DFT results

According to PET-OMat-S+D3(BJ) (machine-learned potential), a sheet of γ-GaSe (R3m) (4 layers) has an energy of cleavage of 0.32 J m-2.
At the r2SCAN+D3(BJ) level, a free-standing 2D crystal of Sn₃TaSe₈ (C2/m, No. 12) (2 layers) (remark: doubtful: the cells may differ in a second way, such as a distortion that only some of them made, so their differences needn't come from the stated change) shows an energy of cleavage of 0.28 J m-2.
At the PBE+D3(BJ) level, a free-standing 2D crystal of MoSeTe (P6₃mc, No. 186) (1 layer) shows an energy of cleavage of 0.61 J m-2.
At the PBE+D3(BJ) level, a sheet of Hf3TaS3Se5 (Pm) (1 layer) shows an energy of cleavage of 0.45 J m-2.
At the PBE+D3(BJ) level, a free-standing 2D crystal of ordered Zn₀.₂₅Cd₀.₇₅Se (I-42m, No. 121) (1 layer) shows an energy of cleavage of 0.47 J m-2.
According to rev-vdW-DF2, a free-standing 2D crystal of α-GeS (4 layers) (remark: doubtful) has an energy of cleavage of 0.50 J m-2.
At the PBE+D3(BJ) level, a sheet of Fe3SSe2 (P3m1) (1 layer) shows an energy of cleavage of 0.51 J m-2.
According to rev-vdW-DF2, a free-standing 2D crystal of vulcanite CuTe (Pmmn, No. 59) (1 layer) has an energy of cleavage of 0.37 J m-2.